We ran r2SCAN meta-GGA on monoclinic CaGeBr₄ [No. 12] and found that its average electron effective mass is 0.50 m_e.
We ran HSE06 hybrid DFT on SrGeTe2 [R-3m] (remark: doubtful: it includes the strain energy of another functional's geometry) and found that its ΔHf is -0.90 eV/atom.
When rhombohedral AuGaS₂ [No. 166] is calculated with PET-OMAD-S (machine-learned potential), the shear modulus (VRH average) is 19.06 GPa, the E_VRH is 52.78 GPa, the elastic stiffness coefficient c11 is 91.55 GPa, the elastic stiffness coefficient c12 is 39.48 GPa, the elastic stiffness coefficient c13 is 52.09 GPa and the elastic stiffness coefficient c33 is 319.6 GPa.
We ran r2SCAN meta-GGA on orthorhombic Si₆Sn₂CGe₃ [No. 42] and found that its average nearest-neighbor distance around Sn (CN = 4) is 2.579 Å.
When Mn3FeAl4 [P4/mmm] is calculated with LDA (VWN), the electronic DOS in a window of about ±0.2 eV centered on the Fermi energy is 0.789 states/eV per atom, the spin polarisation of the electronic states near the Fermi level is -54.33 % and the maximum local spin moment is 1.990 μB.
We ran PET-MAD-S 1.6 (machine-learned potential) on cubic FrCsPb₂F₆ [No. 225] (-0.8% (111) biaxial strain) (remark: without LO-TO splitting) and found that its ω_max(Γ) is 457 cm⁻¹.
We ran DFT (PBEsol) on trigonal ScTi [No. 164] (m/n superlattice, m = 2, n = 2) (remark: doubtful) and found that its magnetic moment per atom is 0.09 μB per atom.
When orthorhombic AgAuCuSbS₄ [No. 16] is calculated with PET-MAD-S 1.6 (machine-learned potential), the ΔHf is 0.09 eV/atom.
When rhombohedral Y₂OH₄ [No. 166] is calculated with DFT (PBEsol), the lowest zone-center optical phonon frequency (negative if imaginary) is 116.8 cm⁻¹.
When MgZnO2 [Pmmn] is calculated with PBEsol on HSE06 bands + spin-orbit coupling, the orientation-averaged electron mobility at room temperature is 240.1 cm²/Vs.
When monoclinic zirconium triselenide [No. 11] (+2% uniaxial deformation along [010]) is calculated with r2SCAN+D3(BJ), the lowest zone-center optical phonon frequency (negative if imaginary) is 46.88 cm⁻¹.
We ran DFT-LDA on monoclinic Ga₂GeTe₄ [No. 12] and found that its electronic DOS in a window of about ±0.2 eV centered on the Fermi energy is 0.291 states/eV per atom.
We ran HSE06 hybrid DFT on monoclinic B₄NPAs₂ [No. 6] and found that its ΔHf is -0.09 eV/atom.
We ran LAK on orthorhombic YRh₂B₂ [No. 70] (remark: doubtful: it includes the strain energy of another functional's geometry) and found that its ΔHf is -0.68 eV/atom.
We ran PET-MAD-S 1.6 (machine-learned potential) on hexagonal In₃PAs₂ [No. 186] and found that its volume is 27.5 Å³/atom.
We ran MACE-MPA-0+D3(BJ) (machine-learned potential) on laitakarite (Bi₄Se₃) (-1.5% uniaxial deformation along [11̄00]) and found that its strain energy Es is 0.698 meV per atom and its uniaxial stress (+ tensile, − compressive) is -0.479 GPa.